Computed values

According to harmonic transition-state theory on RPBE//rev-vdW-DF2, the reaction Rh(Me-amd)(CO)2* → Rh(CH3NC(CH3)NCH2)(CO)2* + H* on Rh(111) precovered with 6.4 CH3 per nm² (1.57 nm² cell, Me-amd: N,N'-dimethylacetamidinate) (remark: may be too fast, as any rise to the separated fragments isn't counted) has a log10 of the forward rate constant in s⁻¹ at 200 °C of -0.5, a log10 of the forward rate constant in s⁻¹ at 300 °C of 1.8 and a log10 of the forward rate constant in s⁻¹ at 400 °C of 3.5.
At the harmonic transition-state theory on RPBE//rev-vdW-DF2 level, the reaction Ir(MeCp)(cod)* → Ir(cyclo[C(CH2)CHCHCHCH])(cod)* + H* on Ir(211) precovered with 7.7 O per nm² (1.82 nm² cell, cod: 1,5-cyclooctadiene) (remark: an adsorbed state may be short-lived; may be too fast, as any rise to the separated fragments isn't counted) shows a log10 of the forward rate constant in s⁻¹ at 200 °C of -20.3, a log10 of the forward rate constant in s⁻¹ at 300 °C of -14.9 and a log10 of the forward rate constant in s⁻¹ at 400 °C of -11.1.